First-principles data

Q: What does MACE-MPA-0 (machine-learned potential) give for Ba2SrHfTi2O9 [Cmmm]?
A: The highest Γ-point phonon frequency of the simulation cell is 783.8 cm-1.

Task: estimate the DFT-PBEsol result for Nb_Hf in a sheet of Hf1 Se1 Te1 (8.33% Nb substitution) (remark: doubtful).
Answer: work function 4.87 eV

Task: estimate the DFT (r2SCAN) result for the (110) surface of FeMn [Pm-3m] (5.9 Å film).
Answer: E_surf 2.13 J/m²

Q: What does DFT (r2SCAN) give for Br_Te (site 2 of 3) in Mo1 S1 Te3 V1 [P3m1, #156] (site fraction 1/12) (remark: doubtful: it includes the strain energy of another functional's geometry)?
A: The substitution energy E_sub is -0.74 eV.

Task: estimate the DFT-PBEsol result for the (101̄0) face of 2H-Ag (4.9 Å thick).
Answer: work function 4.43 eV
As measured, Ag (phase not stated) has a work function of 4.6 eV (polycrystal, Richardson value with fitted prefactor, thermionic emission).

Q: What does r2SCAN+rVV10 give for Ag_Cu in Cu1 Ga3 La1 [I4mm, #107] (site fraction 1/5) (remark: doubtful: it includes the strain energy of another functional's geometry)?
A: The substitution energy E_sub is 0.36 eV.

Q: What does DFT-PBE give for neutral Ga_Sb in CuAu-ordered In₀.₅Ga₀.₅Sb (32-atom supercell, elemental reference states)?
A: The ΔEf is 1.12 eV.

Q: What does MACE-MPA-0 (machine-learned potential) give for Ge3 Hf1 O16 Si4 [P1, #1]?
A: The arithmetic mean of the Voigt and Reuss shear moduli is 19.86 GPa, the isotropic Young's modulus in the Voigt–Reuss–Hill (VRH) scheme is 47.84 GPa, the highest Γ-point phonon frequency of the simulation cell is 1118 cm-1, the νH is 0.204, the polycrystalline longitudinal elastic wave velocity vl is 4.185 km/s and the polycrystalline transverse sound velocity is 2.551 km/s.

Task: estimate the PET-OMat-S+D3(BJ) (machine-learned potential) result for Ag1 Cl4 In1 [C2/m, #12].
Answer: formation energy from the elements -1.13 eV per atom

Task: estimate the DFT-PBE result for a (110) film of GaSb (about 11 Å thick, with Bi for the outermost Sb).
Answer: valence band maximum below the vacuum level 4.10 eV

Task: estimate the RPBE result for the (11-20) surface of MgZn3S4 [P3m1] (3.8 Å film).
Answer: electron affinity 2.60 eV

Task: estimate the PET-OMat-S (machine-learned potential) result for the (110) surface of MnFe2Co [P4mm] (7.9 Å film).
Answer: E_surf 2.43 J/m²

Q: What does PBE+D3(BJ) give for a sheet of InGaSe2 [P63mc] (3 layers)?
A: The cleavage energy Ecl is 0.31 J/m².

Task: estimate the PBE+D3(BJ) result for a neutral N vacancy (next to 3 Ge and 1 Si) in Ge5SiN8 [F-43m] (28-atom cell, from the pure elements) (remark: doubtful: it includes the strain energy of another functional's geometry).
Answer: ΔEf 3.46 eV

Task: estimate the DFT-PBE result for Zn_Ga in As1 Ga1 In2 P2 [P3m1, #156] (site fraction 1/4) (remark: doubtful: it includes the strain energy of another functional's geometry).
Answer: substitution energy E_sub 0.77 eV

Task: estimate the DFT-PBE result for the (110) face of Ru2 Ta1 Ti1 [P4/mmm, #123] (6.6 Å thick).
Answer: work function 4.56 eV